Simulation summary

tetragonal Cu₂AgInTiSe₄ (P-42m) was studied in M06-SX (remark: doubtful: it includes the strain energy of another functional's geometry), where its alloy formation enthalpy from the P-43m parent compounds Ag₃InTiSe₄ and Cu₃InTiSe₄ equals -22.08 meV per atom.